Calculated properties

r2SCAN+rVV10 gives an N atom (in C6H18N3Si; bonded to 2 C and Si) of reacted SiH(NMe2)3 (split into C6H18N3Si (on Pd) and H (on Pd)) on bare Pd(111) slab (coverage 0.95 per nm²) (remark: other products may be lower) a N–C bond length of 1.45 Å, a N–Si bond length of 1.73 Å and a z coordinate relative to the highest non-hydrogen atom of the slab without adsorbate of 3.4 Å.
r2SCAN+rVV10 gives an N atom (in C16H41HfN4; bonded to 2 C and Hf; one of 3 alike) of reacted Hf(NEt2)4 (turned into C16H41HfN4 (with H from the slab, on O)) on (1̄11)-oriented monoclinic HfO₂ after surface hydroxylation (2.3 × 10¹⁴ terminal and 2.3 × 10¹⁴ bridging OH groups/cm²) (coverage 0.57 per nm²) (remark: other products may be lower) a N–C bond length of 1.45 Å, a N–Hf bond length of 2.09 Å and a z coordinate relative to the highest non-hydrogen atom of the slab without adsorbate of 1.6 Å.
r2SCAN+rVV10 predicts that an N atom (in a molecule with no bond to the surface; bonded to 2 C and W; one of 2 alike) of intact adsorbed W(NtBu)2(NMe2)2 on β-Si₃N₄(0001) surface with 6.0 NH₂ and 6.0 NH groups per nm² (coverage 0.67 per nm²) has a N–C bond length of 1.45 Å, a N–W bond length of 1.96 Å and a z coordinate relative to the highest non-hydrogen atom of the slab without adsorbate of 3.1 Å.
r2SCAN+rVV10 gives an N atom (in C2H6N; bonded to 2 C, and to Al of the surface) of reacted Sn(NMe2)4 (split into C6H18N3Sn (on Al) and C2H6N (on Al)) on bare Al(111) slab (coverage 0.91 per nm²) (remark: other products may be lower) a N–C bond length of 1.45 Å, a N(adsorbate)-Al(surface) bond distance of 1.84 Å and a z coordinate relative to the highest non-hydrogen atom of the slab without adsorbate of 2.5 Å.
r2SCAN+rVV10 predicts that an N atom (bonded to 2 C and Hf; one of 3 alike) of intact adsorbed Hf(NEtMe)4 on a-Al₂O₃ functionalized with OH at 7.2 groups/nm² (coverage 0.45 per nm²) (remark: one small patch, and a learned potential made the glass; the surface is metastable, as it has a lower form; at best metastable, as a reacted form is lower) has a N–C bond length of 1.46 Å, a N–Hf bond length of 2.02 Å and a z coordinate relative to the highest non-hydrogen atom of the slab without adsorbate of 2.9 Å.
r2SCAN+rVV10 predicts that an N atom (bonded to C and W, and to Cu of the surface) of intact adsorbed W(NtBu)2(NMe2)2 on bare Cu(111) (coverage 0.67 per nm²) has a N–C bond length of 1.47 Å, a N–W bond length of 1.80 Å, a N(adsorbate)-Cu(surface) bond distance of 2.34 Å and a z coordinate relative to the highest non-hydrogen atom of the slab without adsorbate of 2.6 Å.
r2SCAN+rVV10 predicts that an N atom (in C4H13N2O3Si; bonded to 2 C and Si) of the adsorbed product of the step O-SiH(NMe2)2* + O3 → O-Si(NMe2)2(OOOH)* (earlier: SiH(NMe2)3 binds at O-H and loses NMe2 as HNMe2) on (101) face of alpha-cristobalite SiO₂ carrying 4.9 hydroxyls per square nanometre as single silanols (coverage 0.61 per nm²) (remark: the product may have lower forms) has a N–C bond length of 1.45 Å, a N–Si bond length of 1.68 Å and a z coordinate relative to the highest non-hydrogen atom of the slab without adsorbate of 2.1 Å.
r2SCAN+rVV10 predicts that an N atom (bonded to 3 C, and to Zr of the surface) of intact adsorbed NMe3 on hydroxylated (1̄11) surface of monoclinic ZrO₂ with 4.5 bridging OH groups per nm² (coverage 0.75 per nm²) has a N–C bond length of 1.47 Å, a N(adsorbate)-Zr(surface) bond distance of 2.57 Å and a z coordinate relative to the highest non-hydrogen atom of the slab without adsorbate of 1.1 Å.